Simulation summary

Calculations on Zr₃MnO (space group Pm-3m) (-3% uniaxial strain along [110]) with DFT-PBEsol yield an electronic density of states near the Fermi level (within about 0.2 eV) of 0.856 states/eV per atom, a spin polarization around the Fermi energy of -16.47 %, a highest spin moment of any atom of 3.349 Bohr magnetons, an energy difference ΔE with respect to the unstrained lattice of 7.406 meV per atom and a uniaxial stress (+ tensile, − compressive) of -4.445 GPa.